Computed values

compound  space group  case  theory  remark  result
NO3Sr2Ta  Cmcm, orthorhombic  ε_biax = -2.4% in the (010) plane  DFT (r2SCAN)  -  half-trace of the in-plane stress tensor (compression negative) -7.097 GPa
O3Sr2Zn  Pnma, orthorhombic  +2% equibiaxial strain in (100), other strain components zero  DFT (r2SCAN)  -  half-trace of the in-plane stress tensor (compression negative) 3.810 GPa
CdZn2In2O6  R3m  +3% biaxial strain in the (11-20) plane, other dimensions held  DFT (r2SCAN)  -  half-trace of the in-plane stress tensor (compression negative) 8.113 GPa
Se3W  Pm-3m, cubic  ε_biax = +0.8% in the (001) plane  DFT (r2SCAN)  -  half-trace of the in-plane stress tensor (compression negative) 1.249 GPa
ordered SnS0.25Se0.25Te0.5  R3m, rhombohedral  ε_biax = +2.4% in the (11-20) plane  optB88-vdW  -  half-trace of the in-plane stress tensor (compression negative) 1.205 GPa
Al3AsGaN3  P3m1, trigonal  ε_biax = -0.8% in the (0001) plane  DFT (r2SCAN)  doubtful: the k-mesh, or the interpolation on it, may be too coarse  half-trace of the in-plane stress tensor (compression negative) -2.364 GPa
O3W  P-421m, tetragonal  ε_biax = -1.5% in the (100) plane  vdW-DF-C09  -  half-trace of the in-plane stress tensor (compression negative) -0.525 GPa
BGaNSb  P3m1, trigonal  ε_biax = +3.6% in the (0001) plane  DFT-PBEsol  -  half-trace of the in-plane stress tensor (compression negative) 8.292 GPa; average vF 3.815 10⁵ m/s
AlHKSb  R3m, rhombohedral  ε_biax = +1% in the (0001) plane  vdW-DF3-opt1  -  half-trace of the in-plane stress tensor (compression negative) 0.841 GPa
AcH6Rh  R-3m, rhombohedral  ε_biax = -2% in the (0001) plane  PET-OMat-S+D3(BJ) (machine-learned potential)  -  half-trace of the in-plane stress tensor (compression negative) -3.126 GPa
BaCu2GeS3Se  P1, triclinic  +2% equibiaxial strain in (100), other strain components zero  PET-OMat-S (machine-learned potential)  doubtful: the cells may differ in a second way, such as a distortion that only some of them made, so their differences needn't come from the stated change  half-trace of the in-plane stress tensor (compression negative) 2.104 GPa
C3Si4Sn3  R3m, rhombohedral  ε_biax = +1% in the (0001) plane  r2SCAN+SOC  -  half-trace of the in-plane stress tensor (compression negative) 1.755 GPa
AgAuSn8  C222, orthorhombic  +2% equibiaxial strain in (100), other strain components zero  r2SCAN+SOC  -  half-trace of the in-plane stress tensor (compression negative) 2.325 GPa
MoN4Zn3  Pmn21, orthorhombic  -3% equibiaxial strain in (001), other strain components zero  DFT (r2SCAN)  -  half-trace of the in-plane stress tensor (compression negative) -12.68 GPa
Ag8CuNi  Cmmm  +3% biaxial strain in the (001) plane  DFT (r2SCAN)  -  half-trace of the in-plane stress tensor (compression negative) 2.319 GPa
BaBrClH  Pm, monoclinic  ε_biax = -0.5% in the (001) plane  DFT (r2SCAN)  doubtful: the cell may not be fully relaxed  half-trace of the in-plane stress tensor (compression negative) -0.181 GPa